ωB97M-V//ωB97X-D3(BJ) predicts that F⁻ formation from gaseous SiF2(SH) by electron-induced ion-pair dissociation, leaving SiF(SH)⁺ (remark: not checked against measurements) has a thermodynamic energy threshold E_thr at 0 K of 10.54 eV. ωB97M-V//ωB97X-D3(BJ) predicts that dissociative ionization of gaseous CH2ClI into CHClI + H⁺ + 2 e⁻ by electron impact has a thermodynamic energy threshold E_thr at 0 K of 17.53 eV.